DFT results

Task: estimate the r²SCAN+rVV10 result for Sc/Nb co-substituted Pca2₁ ZrO2 (Sc on 3.12% of cation sites, Nb on 3.12% of cation sites) (fully relaxed Zr30ScNbO64 supercell, one special quasi-random structure) (remark: not checked against measurements).
Answer: direction-averaged optical permittivity 5.10

Q: What does LDA give for Ti-doped tetragonal ZrO2 (P42/nmc) with 18.8% of the cation sites substituted (fully relaxed Zr26Ti6O64 supercell, one special quasi-random structure) (remark: not checked against measurements)?
A: The direction-averaged optical permittivity is 5.84.